Computed values

LAK on r2SCAN geometries gives an O atom (of a hydroxyl; neighbours Zn at 2.01 Å (which has 4 O), Zn at 2.06 Å (4 O), In at 2.17 Å (5 O); H at 0.999 Å; 1.0 Å from the defect) at an O vacancy holding two H (charge +2; as one H on metal and a hydroxyl; the missing O was bonded to 4 Zn; nearest metals Zn at 1.9 Å, Zn at 2.0 Å, Zn at 2.2 Å, Zn at 2.4 Å and Zn at 2.7 Å) in a-In-Zn-O (cation ratio In:Zn = 1:5) (remark: such values missed their lab check; a learned potential made the glass) a quadrupole coupling C_Q of ¹⁷O of -5.08 MHz and a field-gradient asymmetry η of 0.41.

optB88-vdW//rev-vdW-DF2 gives Al(CH$_3$)$_2$F* on Al-terminated Ni$_2$Al$_3$(10-11) (remark: the same calculation in rev-vdW-DF2 missed its lab check on binding energies) a harmonic free energy of adsorption at 10 Pa (200 °C) of -0.53 eV, a harmonic free energy of adsorption at 10 Pa (300 °C) of -0.27 eV and a harmonic free energy of adsorption at 10 Pa (400 °C) of -0.01 eV.